{"formula": "TaMoCN", "sg": "P6̄m2", "case": "neutral V_C, simulation box of 32 atoms", "xc": "r2SCAN", "mean outward shift of the defect site's first shell of neighbours [Å]": 0.076, "largest shift of a host atom [Å]": 0.143}